DFT results

[HSE06+D3] HfSnS3 [R-3]: E_f = -1.18 eV per atom
[hybrid DFT (HSE06)] LiO₆TaW [P4̄2₁m, No. 113]: calculated E_g^dir = 4.55 eV
[r²SCAN+U] IK₃Ni₂O₉ [P6₃/mmc, No. 194]: volume = 14.5 Å3/atom
[band alignment in G0W0 (on r²SCAN's bands)] Bi₆Cl₆MoO₉(0 0 1) [C2/m, No. 12]: E_vac − E_VBM at the G0W0 level = 9.44 eV, G0W0 electron affinity of the most stable surface = 5.54 eV
[r²SCAN+rVV10] AgInLiS₄Tl [I4̄, No. 82]: E_f = -0.66 eV per atom
[DFT (r2SCAN)] Cd₄O₉Ta₂(1 0 0) [Cc, No. 9]: surface energy per unit area = 0.99 J/m^2
[r²SCAN+U] Ca₇LiMn₈O₄₈Te₈ [P312, No. 149]: ρ = 4.71 g/cm3, energy relative to the most stable decomposition products = 22 meV/atom, total density of states (TDOS) at E_F = 0.23 per eV per atom
[the study of doping limits (r²SCAN+rVV10, against HSE06's band edges)] Li₂S₁₂W₅ [P2, No. 3]: p-type doping limit relative to the valence band maximum = 0.47 eV, n-type doping limit below the conduction band minimum = 0.94 eV, lower of the n-type and p-type doping limits = 0.47 eV